Simulation summary

r2SCANh predicts that Li2 O3 V1 (Cc, monoclinic) (AFM, alternating (001) planes) has a theoretical band gap of 2.10 eV.
PBEsol+D3 gives Al2 P1 Sb1 (P3m1, trigonal) (-1.5% [11-20] uniaxial strain) (remark: doubtful: the gap is so narrow that the bands may be inverted) a hole mass (harmonic mean over directions) of 0.267 m_e.